Calculated properties

Q: What does PET-OMat-S (machine-learned potential) give for tetragonal MgMnSi (P4/nmm)?
A: The ΔE$_{f}$ is -0.26 eV/atom.

Q: What does hybrid DFT (HSE06) give for monoclinic AgAu$_{3}$Ge (C2/c)?
A: The ΔE$_{f}$ is 0.05 eV/atom.

Q: What does vdW-DF-cx give for 6R-tantalum disulfide (R3m) (remark: doubtful: it includes the strain energy of another functional's geometry)?
A: The ΔE$_{f}$ is -1.31 eV/atom.
Experiment gives TaS2 (phase not stated) a formation enthalpy of -354 kJ/mol (298.15 K).

Task: estimate the DFT (PBEsol) result for trigonal As$_{2}$CaO$_{8}$Ti (P$\bar{3}$).
Answer: ΔE$_{f}$ -1.99 eV/atom

Q: What does hybrid DFT (HSE06) give for BeHg2SeTe2 (Imm2)?
A: The ΔE$_{f}$ is -0.34 eV/atom.

Task: estimate the hybrid DFT (HSE06) result for trigonal AgAl$_{6}$CuPt$_{2}$ (P3m1) (remark: doubtful: it includes the strain energy of another functional's geometry).
Answer: ΔE$_{f}$ -0.62 eV/atom

Task: estimate the hybrid DFT (HSE06) result for monoclinic GaRu$_{4}$Y$_{4}$ (C2/m).
Answer: ΔE$_{f}$ -0.47 eV/atom

Task: estimate the DFT (LDA) result for trigonal CdGaPt$_{4}$Y$_{2}$ (P$\bar{3}$m1) (remark: doubtful: it includes the strain energy of another functional's geometry).
Answer: ΔE$_{f}$ -0.93 eV/atom

Task: estimate the OFR2 result for cubic CaGeLi$_{2}$ (Fm$\bar{3}$m).
Answer: ΔE$_{f}$ -0.45 eV/atom

Task: estimate the DFT (r2SCAN) result for rhombohedral Cr$_{2}$GaN (R3m).
Answer: ΔE$_{f}$ -0.35 eV/atom

Task: estimate the DFT (r2SCAN) result for tetragonal AlLaMgY (P4mm).
Answer: ΔE$_{f}$ -0.29 eV/atom

Q: What does DFT (r2SCAN) give for tetragonal GeInMn$_{2}$ (P4/mmm) (remark: doubtful: it relaxed to a cell whose proportions differ from the given one's by over 8%)?
A: The ΔE$_{f}$ is 0.02 eV/atom.

Task: estimate the MACE-MPA-0 (machine-learned potential) result for Hf2ReS3Se3 (Cm) (remark: doubtful: it includes the strain energy of another functional's geometry).
Answer: ΔE$_{f}$ -0.95 eV/atom

Q: What does DFT (LDA) give for Ruddlesden-Popper strontium orthotitanate (remark: doubtful: it includes the strain energy of another functional's geometry)?
A: The ΔE$_{f}$ is -3.42 eV/atom.
Experiment gives Sr2TiO4 (I4/mmm) a formation enthalpy of -2287.4 kJ/mol (298 K).

Q: What does TM give for rhombohedral Pd$_{2}$RuSc$_{4}$Zn (R$\bar{3}$m) (remark: doubtful: it includes the strain energy of another functional's geometry)?
A: The ΔE$_{f}$ is -0.64 eV/atom.

Q: What does DFT (PBEsol) give for tetragonal Co$_{2}$GaNb$_{2}$P (I$\bar{4}$2d)?
A: The ΔE$_{f}$ is -0.63 eV/atom.

Q: What does AM05 give for tetragonal Fe$_{4}$RhTi$_{5}$ (P4/mmm)?
A: The ΔE$_{f}$ is -0.52 eV/atom.

Q: What does WC give for trigonal GaN$_{6}$Sc$_{4}$Y (P3m1) (remark: doubtful: it includes the strain energy of another functional's geometry)?
A: The ΔE$_{f}$ is -1.68 eV/atom.

Q: What does PBEsol+D3(BJ) give for monoclinic ClHOSr (C2/m) (remark: doubtful: it includes the strain energy of another functional's geometry)?
A: The ΔE$_{f}$ is -2.26 eV/atom.

Task: estimate the PET-OMAD-S (machine-learned potential) result for triclinic B$_{4}$Mo$_{3}$V (P$\bar{1}$).
Answer: ΔE$_{f}$ -0.64 eV/atom

Task: estimate the DFT (LDA) result for orthorhombic ordered MgSe$_{0.125}$Te$_{0.875}$ (Pmm2) (remark: doubtful: it includes the strain energy of another functional's geometry).
Answer: ΔE$_{f}$ -0.87 eV/atom

Q: What does SevenNet-0 (machine-learned potential) give for monoclinic AlAu$_{2}$Ca$_{2}$Ga$_{3}$ (Cm)?
A: The ΔE$_{f}$ is -0.60 eV/atom.

Q: What does DFT (LDA) give for tetragonal AlS$_{3}$Y$_{4}$ (I4/mmm)?
A: The ΔE$_{f}$ is -1.81 eV/atom.

Task: estimate the MS0 result for trigonal BaPtS$_{6}$Te (P$\bar{3}$1c).
Answer: ΔE$_{f}$ -0.52 eV/atom